First-principles data

At the r2SCAN meta-GGA level, fcc iridium (Fm-3m) (under uniaxial strain of -0.75% in the [111] direction) shows a basal-plane resistivity due to electron-phonon scattering at 300 K of 4.563 uOhm cm, a phonon-limited resistivity along the c axis at 300 K of 4.580 uOhm cm, an electron-phonon coupling constant λ of 0.421 and a mean free path le of conduction electrons at 300 K of 8.757 nm. In experiments on unstrained Ir (Fm-3m), the resistivity is 5.1 μΩ cm (295 K, residual resistivity subtracted), the resistivity is 5.3 μΩ cm (293 K) and the electron–phonon coupling constant is 0.34 (by McMillan's formula). At the DFT (PBEsol) level, Fr2Li3I2Br3 (C2/m) shows an effective mass of electrons of 0.30 m0.